First-principles data

* self-trapped holes (a peroxide at charge +2) in amorphous InGaZnO4 of low density (4.75 g/cm³), on atoms within a few Å of an O site at the top of the valence band, originally bonded to Zn at 1.92 Å, Zn at 1.94 Å, In at 2.12 Å: DFT (r2SCAN) (remark: a learned potential made the glass; not checked against measurements, and a related check on crystals missed; a single hole may be bound too weakly; one site in one model; the holes would rather be in the valence band) (+1/0) level's depth below the conduction band minimum 1.66 eV, (+1/0) level relative to the valence band maximum -0.22 eV
* hydrogen interstitial defect in a-In-Zn-O, In/Zn = 1/3, 153-atom sample no. 3: DD-PBE0 (remark: a learned potential made the glass; not checked against measurements) (+1/-1) transition level below the conduction band minimum (most stable site for each charge state, hydride only for charge -1) -0.99 eV, E_C − ε(+1/-1) with each charge state at its lowest-energy site -0.88 eV
* N on O's site in amorphous In-Zn oxide (In:Zn = 2:1), at an O site originally bonded to Zn at 2.09 Å, In at 2.15 Å, In at 2.17 Å, In at 2.21 Å: DD-PBE0 (remark: a learned potential made the glass; not checked against measurements, and a related check on crystals missed; one site in one model) (+1/−1) level's depth below the conduction band minimum 0.49 eV, (+1/−1) level relative to the valence band maximum 1.98 eV
* substitutional N at the O site in a-InGaZnO with In:Ga:Zn = 4:1:1, at an O site originally bonded to Ga at 2.00 Å, Zn at 2.07 Å, In at 2.27 Å, In at 2.30 Å: hybrid DFT (HSE06) (remark: a learned potential made the glass; not checked against measurements, and a related check on crystals missed; a single hole may be bound too weakly; one site in one model; includes a lasting rearrangement of the glass) (+1/0) level's depth below the conduction band minimum -0.11 eV, (0/−1) level's depth below the conduction band minimum 0.53 eV, (+1/0) level relative to the valence band maximum 2.47 eV, (0/−1) level relative to the valence band maximum 1.83 eV